Calculated properties

tetragonal Ru2Al3 [I4/mmm, tetragonal], As_Al (next to 9 Al and 5 Ru), 1/27 substitution by r²SCAN → lattice constant a 3.080 Å, cell length c 14.27 Å, avg. dopant–NN distance (14 neighbors) 2.779 Å, atomic volume change ΔΩ/Ω_0 0.151 %
CoNi4 [I4/m] by r²SCAN → lattice constant a 5.494 Å, cell length c 3.495 Å, ρ 9.248 g cm⁻³, average nearest-neighbour interatomic distance 2.445 Å, mean bond length at the Co site for 12-fold coordination 2.458 Å
monoclinic BiSbSeTe2 [Cm, monoclinic], Ge_Bi (next to 3 Se and 3 Te), 1/6 substitution by r2SCAN+D3(BJ) → lattice constant a 7.315 Å, b-axis lattice constant 4.194 Å, cell length c 20.43 Å, avg. dopant–NN distance (6 neighbors) 2.989 Å, atomic volume change ΔΩ/Ω_0 -1.907 %
hexagonal trinickel silicide [P63/mmc, hexagonal], Pt_Ni, 1/18 substitution by r²SCAN → lattice constant a 4.976 Å, cell length c 3.982 Å, avg. dopant–NN distance (12 neighbors) 2.537 Å, atomic volume change ΔΩ/Ω_0 2.530 %
CoNi2Sb [P4/mmm] by r²SCAN → lattice constant a 3.651 Å, cell length c 3.725 Å
cubic ZrFeZn4 [F-43m, cubic] by r²SCAN → lattice constant a 6.981 Å
Hf2ZrTiSe8, freestanding sheet by r²SCAN → lattice constant a 6.464 Å, b-axis lattice constant 7.465 Å, geometric thickness (center to center of the outermost atoms) 3.144 Å
orthorhombic MgZn2S2Se [Imm2, orthorhombic] by r²SCAN → lattice constant a 3.924 Å, b-axis lattice constant 3.943 Å, cell length c 16.78 Å